Q: What does PBEsol give for fluorine at the coincidence-lattice interface between the (001) faces of W and TiN (one solute atom per 0.80 nm², matched at 8:9 surface cells, rotated by 45°, TiN strained by -0.2% and -0.2%) (remark: not checked against measurements; an idealized interface, with no sites tried inside the TiN)?
A: The lowest segregation energy, referenced to a substitutional site in bulk W (negative values favour segregation) is -4.89 eV.

Q: What does r²SCAN give for Ni solute atom at the Σ9 (114) symmetric tilt grain boundary about the [1-10] axis in body-centred cubic W (substituting for W 1.4 Å from the boundary plane, one solute atom per 0.85 nm²) (remark: this method missed its lab check)?
A: The solute segregation energy, referenced to a substitutional site in bulk W (negative values favour segregation) is -0.99 eV.